{"compound": "V2PdPt3", "space_group": "Pmm2", "method": "r²SCAN", "net magnetization [μ_B/atom]": 0.0}
{"compound": "Y2AuO2", "space_group": "I4/mmm", "method": "r²SCAN", "calculated Eg (with SOC) [eV]": 0.00}